First-principles data

stannite ZnCu<sub>2</sub>GeTe<sub>4</sub>, Nb atom occupying a Cu lattice site, 1 in 8 by DFT-HSE06 (remark: doubtful: the moment doesn't fit the electron count, so bands are partly filled on this k-mesh) -> theoretical energy gap between occupied and unoccupied states 0.000 eV, net spin magnetic moment per cell 0.750 μ_B, largest on-site spin moment 0.923 μ_B
tetragonal GaIn<sub>4</sub>As<sub>5</sub> in I-4, No. 82 by DFT-PBEsol -> formation energy per atom -0.22 eV per atom
Ga<sub>6</sub>Te<sub>4</sub>SeS, neutral Te monovacancy (site 4 of 4) in a sheet, 60-atom cell by DFT (LDA) (remark: doubtful) -> electron affinity 4.44 eV
monoclinic IrCuS<sub>2</sub>(100) in P2<sub>1</sub>/m, No. 11, 11.8 Å film by HSE12 -> theoretical band gap 2.10 eV
monoclinic Rh<sub>9</sub>Sc<sub>2</sub>La in C2/m, No. 12, Co atom occupying a Rh lattice site (12-fold site), 1 in 27 by N12 -> N(E) within ~0.4 eV of E<sub>F</sub> 1.047 states/eV per atom, degree of spin polarisation around E<sub>F</sub> -4.61 %, net spin magnetic moment per cell 1.307 μ_B, largest on-site spin moment 1.024 μ_B
orthorhombic AlIn<sub>4</sub>P<sub>2</sub>Sb<sub>3</sub> in Imm2, No. 44 by PET-OMat-S (machine-learned potential) -> compression modulus 46 GPa
tetragonal Cu<sub>2</sub>PdHf<sub>2</sub>(100) in P4/mbm, No. 127, 13.6 Å film by vdW-DF -> N(E) within ~0.2 eV of E<sub>F</sub> 0.855 states/eV per atom
orthorhombic GaAuSe<sub>2</sub> in Pna2<sub>1</sub>, No. 33 by SevenNet-0+D3(BJ) (machine-learned potential) -> volume 24.2 A^3/atom
BaIrGaO6 in P312 by MACE-MPA-0 (machine-learned potential) -> Voigt–Reuss–Hill shear modulus 26.72 GPa, Hill-averaged Young's modulus 71.59 GPa, second-order elastic constant C<sub>11</sub> 134.9 GPa, second-order elastic constant C<sub>12</sub> 74.47 GPa, second-order elastic constant C<sub>13</sub> 46.60 GPa, second-order elastic constant C<sub>33</sub> 90.74 GPa
hexagonal In<sub>2</sub>FeTi<sub>6</sub> in P-62m, No. 189, Hf atom occupying a Ti lattice site (13-fold site), 1 in 18 by r2SCAN+SOC (remark: doubtful: it includes the strain energy of another functional's geometry) -> substitution energy 0.04 eV
Ti2NbIn in Cmcm, (001) surface, 9.4 Å film by AM05 -> N(E) within ~0.2 eV of E<sub>F</sub> 1.351 states/eV per atom
Co6BGe2 in P-62m, Ga substituting for Ge, 1 in 6 by AM05 (remark: doubtful: it includes the strain energy of another functional's geometry) -> substitution energy 0.18 eV
calcium titanate-type Al<sub>2</sub>MgO<sub>4</sub> by TPSSh -> theoretical largest gap near E<sub>F</sub> 6.406 eV, theoretical energy gap between occupied and unoccupied states 6.406 eV
tetragonal In<sub>4</sub>ZnPd in P4/mmm, No. 123 by PET-OMat-S (machine-learned potential) -> formation energy per atom -0.21 eV per atom
tetragonal AgLiSrO<sub>2</sub> in P-4m2, No. 115 by DFT-r2SCAN -> formation energy per atom -1.75 eV per atom
Y10FeNiTe8 in P4/m by DFT-PBEsol -> formation energy per atom -1.11 eV per atom